Calculated properties

At the DFT (r2SCAN) level, trigonal AgNbTeO$_6$ in P$\bar{3}$1c shows a shear elastic modulus of 22.1 GPa, a tensile modulus of 60.7 GPa, a Poisson ratio of 0.37, a mass per unit volume of 5.72 g/cm3, a bulk modulus of 57.5 GPa and a universal anisotropic index of 4.1.
At the DFT (r2SCAN) level, monoclinic Mg$_3$In$_8$ in C2/m shows a shear elastic modulus of 9.4 GPa, a tensile modulus of 26.5 GPa, a Poisson ratio of 0.40, a mass per unit volume of 6.17 g/cm3, a bulk modulus of 44.8 GPa and a universal anisotropic index of 0.17.
At the r²SCAN+rVV10 level, cubic Ca$_3$AsCl$_3$ in Pm$\bar{3}$m shows a shear elastic modulus of 29.3 GPa, a tensile modulus of 71.7 GPa, a Poisson ratio of 0.22, a mass per unit volume of 2.68 g/cm3, a bulk modulus of 43.1 GPa and a universal anisotropic index of 0.69.
At the r²SCAN+rVV10 level, Y3Bi2As in P-3m1 shows a shear elastic modulus of 41.8 GPa, a tensile modulus of 104 GPa, a Poisson ratio of 0.24, a mass per unit volume of 7.32 g/cm3, a bulk modulus of 67.4 GPa and a universal anisotropic index of 0.95.
According to DFT (r2SCAN), tetragonal Zr$_3$Au$_2$Al in P4/mmm has a shear elastic modulus of 44.5 GPa, a tensile modulus of 120 GPa, a Poisson ratio of 0.34, a mass per unit volume of 9.94 g/cm3, a bulk modulus of 126 GPa and a universal anisotropic index of 1.9.
At the DFT (r2SCAN) level, AgNi2VS4 in P-42m shows a shear elastic modulus of 13.8 GPa, a tensile modulus of 37.3 GPa, a Poisson ratio of 0.35, a mass per unit volume of 4.05 g/cm3, a bulk modulus of 40.0 GPa and a universal anisotropic index of 5.1.
According to DFT (r2SCAN), Ag3Au2 in Immm has a shear elastic modulus of 29.6 GPa, a tensile modulus of 82.1 GPa, a Poisson ratio of 0.39, a mass per unit volume of 13.7 g/cm3, a bulk modulus of 123 GPa and a universal anisotropic index of 1.1.
According to DFT (r2SCAN), tetragonal Ni$_5$PdSbTe$_2$ in I4mm has a shear elastic modulus of 34.2 GPa, a tensile modulus of 93.0 GPa, a Poisson ratio of 0.36, a mass per unit volume of 8.87 g/cm3, a bulk modulus of 110 GPa and a universal anisotropic index of 0.44.
At the DFT (r2SCAN) level, cubic Mn$_2$VAl in Fm$\bar{3}$m shows a shear elastic modulus of 81.5 GPa, a tensile modulus of 195 GPa, a Poisson ratio of 0.20, a mass per unit volume of 5.62 g/cm3, a bulk modulus of 107 GPa and a universal anisotropic index of 1.0.
According to r²SCAN+rVV10, cubic Ca$_3$LaBi$_3$ in P2$_1$3 has a shear elastic modulus of 25.3 GPa, a tensile modulus of 63.4 GPa, a Poisson ratio of 0.25, a mass per unit volume of 6.47 g/cm3, a bulk modulus of 42.4 GPa and a universal anisotropic index of 0.21.
At the DFT (r2SCAN) level, cubic Pt$_3$Ga$_7$ in Im$\bar{3}$m shows a shear elastic modulus of 55.4 GPa, a tensile modulus of 145 GPa, a Poisson ratio of 0.31, a mass per unit volume of 10.5 g/cm3, a bulk modulus of 129 GPa and a universal anisotropic index of 0.12.
According to DFT (r2SCAN), rhombohedral ordered Sc$_2$CuGa$_{0.5}$Al$_{0.5}$ in R$\bar{3}$m has a shear elastic modulus of 44.4 GPa, a tensile modulus of 114 GPa, a Poisson ratio of 0.29, a mass per unit volume of 4.61 g/cm3, a bulk modulus of 88.9 GPa and a universal anisotropic index of 0.62.
At the r²SCAN+rVV10 level, Ba2IrGe in R3m shows a shear elastic modulus of 6.4 GPa, a tensile modulus of 17.4 GPa, a Poisson ratio of 0.37, a mass per unit volume of 6.14 g/cm3, a bulk modulus of 19.9 GPa and a universal anisotropic index of 18.
According to DFT (r2SCAN), tetragonal NdBi$_2$O$_4$Br in P4/mmm has a shear elastic modulus of 37.3 GPa, a tensile modulus of 95.0 GPa, a Poisson ratio of 0.27, a mass per unit volume of 8.06 g/cm3, a bulk modulus of 63.0 GPa and a universal anisotropic index of 1.7.
According to r²SCAN+rVV10, triclinic BaAuS$_6$ in P$\bar{1}$ has a shear elastic modulus of 17.5 GPa, a tensile modulus of 43.5 GPa, a Poisson ratio of 0.24, a mass per unit volume of 4.50 g/cm3, a bulk modulus of 24.5 GPa and a universal anisotropic index of 2.4.
At the DFT (r2SCAN) level, tetragonal Sc$_2$NiRu in P4/mmm shows a shear elastic modulus of 65.1 GPa, a tensile modulus of 168 GPa, a Poisson ratio of 0.29, a mass per unit volume of 6.51 g/cm3, a bulk modulus of 136 GPa and a universal anisotropic index of 0.08.
According to r²SCAN+rVV10, spinel Y2CdSe4 in Fd-3m has a shear elastic modulus of 18.7 GPa, a tensile modulus of 50.8 GPa, a Poisson ratio of 0.36, a mass per unit volume of 5.05 g/cm3, a bulk modulus of 59.9 GPa and a universal anisotropic index of 0.73.
According to DFT (r2SCAN), HfTaMo4 in Cmmm has a shear elastic modulus of 106 GPa, a tensile modulus of 274 GPa, a Poisson ratio of 0.29, a mass per unit volume of 12.3 g/cm3, a bulk modulus of 223 GPa and a universal anisotropic index of 0.22.
At the DFT (r2SCAN) level, rhombohedral V$_3$Mn$_2$Ga$_2$ in R$\bar{3}$m shows a shear elastic modulus of 83.1 GPa, a tensile modulus of 201 GPa, a Poisson ratio of 0.21, a mass per unit volume of 7.04 g/cm3, a bulk modulus of 117 GPa and a universal anisotropic index of 1.1.
At the DFT (r2SCAN) level, tetragonal LaRh$_2$Zn$_4$ in P4$_2$/mnm shows a shear elastic modulus of 25.0 GPa, a tensile modulus of 69.7 GPa, a Poisson ratio of 0.40, a mass per unit volume of 8.48 g/cm3, a bulk modulus of 111 GPa and a universal anisotropic index of 0.74.
According to DFT (r2SCAN), trigonal ScRh$_3$Al$_2$ in P$\bar{3}$m1 has a shear elastic modulus of 100 GPa, a tensile modulus of 255 GPa, a Poisson ratio of 0.28, a mass per unit volume of 7.92 g/cm3, a bulk modulus of 189 GPa and a universal anisotropic index of 0.01.
At the DFT (r2SCAN) level, Sc2ON in R-3m shows a shear elastic modulus of 144 GPa, a tensile modulus of 348 GPa, a Poisson ratio of 0.21, a mass per unit volume of 4.46 g/cm3, a bulk modulus of 199 GPa and a universal anisotropic index of 0.02.
According to DFT (r2SCAN), orthorhombic SrIr$_5$Zn$_7$ in Imm2 has a shear elastic modulus of 59.7 GPa, a tensile modulus of 158 GPa, a Poisson ratio of 0.32, a mass per unit volume of 12.1 g/cm3, a bulk modulus of 146 GPa and a universal anisotropic index of 0.68.
At the DFT (r2SCAN) level, tetragonal YCo$_4$B$_4$ in P4$_2$/nmc shows a shear elastic modulus of 117 GPa, a tensile modulus of 302 GPa, a Poisson ratio of 0.29, a mass per unit volume of 7.07 g/cm3, a bulk modulus of 235 GPa and a universal anisotropic index of 0.64.
At the r²SCAN+U level, triclinic Sr$_2$NiIrO$_6$ in P1 shows a shear elastic modulus of 41.1 GPa, a tensile modulus of 113 GPa, a Poisson ratio of 0.38, a mass per unit volume of 7.12 g/cm3, a bulk modulus of 151 GPa and a universal anisotropic index of 3.0.
According to DFT (r2SCAN), hexagonal TiNbInC in P$\bar{6}$m2 has a shear elastic modulus of 102 GPa, a tensile modulus of 251 GPa, a Poisson ratio of 0.23, a mass per unit volume of 7.26 g/cm3, a bulk modulus of 157 GPa and a universal anisotropic index of 0.01.
At the DFT (r2SCAN) level, tetragonal ordered ScCu$_2$Ga$_{1.5}$Al$_{0.5}$ in P$\bar{4}$m2 shows a shear elastic modulus of 27.3 GPa, a tensile modulus of 75.7 GPa, a Poisson ratio of 0.38, a mass per unit volume of 6.15 g/cm3, a bulk modulus of 108 GPa and a universal anisotropic index of 2.8.
At the DFT (r2SCAN) level, tetragonal LuAu$_4$ in I4/m shows a shear elastic modulus of 36.8 GPa, a tensile modulus of 101 GPa, a Poisson ratio of 0.38, a mass per unit volume of 17.2 g/cm3, a bulk modulus of 135 GPa and a universal anisotropic index of 1.1.
According to r²SCAN+U, triclinic NiGaO$_3$ in P$\bar{1}$ has a shear elastic modulus of 96.7 GPa, a tensile modulus of 252 GPa, a Poisson ratio of 0.30, a mass per unit volume of 6.21 g/cm3, a bulk modulus of 208 GPa and a universal anisotropic index of 0.16.
According to DFT (r2SCAN), Fe6Ni5Rh in Cmmm has a shear elastic modulus of 73.1 GPa, a tensile modulus of 195 GPa, a Poisson ratio of 0.33, a mass per unit volume of 8.78 g/cm3, a bulk modulus of 194 GPa and a universal anisotropic index of 1.7.
At the DFT (r2SCAN) level, orthorhombic Ca$_5$Zn$_6$ in Cmmm shows a shear elastic modulus of 14.8 GPa, a tensile modulus of 39.2 GPa, a Poisson ratio of 0.32, a mass per unit volume of 3.59 g/cm3, a bulk modulus of 35.2 GPa and a universal anisotropic index of 1.3.
At the DFT (r2SCAN) level, monoclinic Cr$_3$CoAs$_4$ in P2/m shows a shear elastic modulus of 62.1 GPa, a tensile modulus of 157 GPa, a Poisson ratio of 0.26, a mass per unit volume of 6.70 g/cm3, a bulk modulus of 110 GPa and a universal anisotropic index of 0.57.